{"compound": "calcite-type CMnO3", "system": "Ni at the Mn position, substituted fraction x = 1/8", "method": "PBE", "calculated widest gap near the Fermi level [eV]": 1.240, "calculated gap between filled and empty levels [eV]": 1.027}
{"compound": "ordered KMg0.5Zn0.5F3", "space_group": "#225", "method": "PBE", "bulk modulus [GPa]": 69}
{"compound": "ordered Mo0.5W0.5S2", "space_group": "#187", "system": "Cr at the W position, doped at 1 in 4, biaxially strained by +1.6% in the (0001) plane", "method": "rev-vdW-DF2", "remark": "doubtful", "lattice constant a [Å]": 3.219, "lattice constant c [Å]": 12.22, "mean distance from the doped site to its 6 nearest neighbours [Å]": 2.354, "change in volume per atom [%]": -0.564}
{"compound": "CMo3N3Ti", "space_group": "#156", "method": "r²SCAN", "formation energy [eV per atom]": -0.61}
{"compound": "NiPtSn2Zr2", "space_group": "#160", "system": "neutral Ni self-interstitial, pure-element reservoirs, 24-atom supercell", "method": "WC", "remark": "doubtful: it includes the strain energy of another functional's geometry", "formation energy [eV]": 0.64}
{"compound": "Ga4Al2P5N", "space_group": "C2", "system": "Ge substituting for Ga (next to 1 N and 3 P), 8.33% Ge", "method": "r²SCAN", "lattice constant a [Å]": 5.322, "lattice constant b [Å]": 15.70, "lattice constant c [Å]": 5.309, "mean distance from the doped site to its 4 nearest neighbours [Å]": 2.289, "change in volume per atom [%]": 0.457}
{"compound": "GeNa2O3", "space_group": "#8", "system": "Sb at the Ge position, substituted fraction x = 1/6", "method": "r²SCAN", "net spin moment of the cell [μB]": 1, "largest spin moment on one atom [μB]": 0.193}
{"compound": "bct Sn", "space_group": "I4/mmm", "system": "(110) surface, 10.0 Å film", "method": "PBE", "mean distance to the nearest neighbour [Å]": 3.211, "distance between the film's outermost nuclei [Å]": 7.299, "shortest distance between two atoms [Å]": 3.211}
{"compound": "ordered Ge0.25Si0.75", "space_group": "#148", "system": "As at the Ge position, substituted fraction x = 1/8", "method": "GFN1-xTB (tight binding)", "density of states within about 0.4 eV of the Fermi level [states/eV per atom]": 0.227}
{"compound": "NbP", "space_group": "I41md", "system": "(100) surface, 8.4 Å film", "method": "rev-vdW-DF2", "work function [eV]": 4.86}
{"compound": "ordered Hf0.5Ti1.5CN", "space_group": "#6", "system": "Zr at the Ti position (site 3 of 3), substituted fraction x = 1/12", "method": "r²SCAN", "density of states within about 0.4 eV of the Fermi level [states/eV per atom]": 0.295}
{"compound": "theta-Al2Cu", "space_group": "I4/mcm", "system": "(101) surface, 3.8 Å film", "method": "PET-OMAD-S (machine-learned potential)", "surface energy [J/m²]": 1.28}
{"compound": "PbFCl-type ClOY", "system": "Sr at the Y position, substituted fraction x = 1/8", "method": "LDA", "remark": "doubtful: the moment doesn't fit the electron count, so bands are partly filled on this k-mesh", "net spin moment of the cell [μB]": 0.612, "largest spin moment on one atom [μB]": 0.070}
{"compound": "CrN4Ti3", "space_group": "#221", "system": "Mo at the Cr position, substituted fraction x = 1/4", "method": "PBEsol", "density of states within about 0.4 eV of the Fermi level [states/eV per atom]": 0.439, "spin polarisation near the Fermi level [%]": 9.78, "net spin moment of the cell [μB]": 7.717, "largest spin moment on one atom [μB]": 2.280}
{"compound": "ZrTiSi4", "space_group": "F222", "system": "neutral Si vacancy (next to 9 Si, 3 Ti and 2 Zr), 36-atom cell", "method": "PBEsol", "mean outward shift of the defect site's first shell of neighbours [Å]": -0.089, "largest shift of a host atom [Å]": 1.284}
{"compound": "Pt2SSe5Sn", "space_group": "#8", "method": "vdW-DF-cx", "remark": "doubtful", "density of states within about 0.2 eV of the Fermi level [states/eV per atom]": 0.074}